{"formula": "AsLu₂O₈P", "sg": "#119", "xc": "r²SCAN", "ρ_calc [g/cm3]": 6.671, "average nearest-neighbor distance [Å]": 1.724, "cell parameter a [Å]": 6.898, "c lattice constant [Å]": 6.108, "average distance d_avg from P to the 4 nearest atoms [Å]": 1.544}
{"formula": "Cd₂CuInSe₄", "sg": "#8", "case": "(010) plane strained biaxially by -1%", "xc": "PBEsol", "mean atomic volume [Å^3/atom]": 25.8}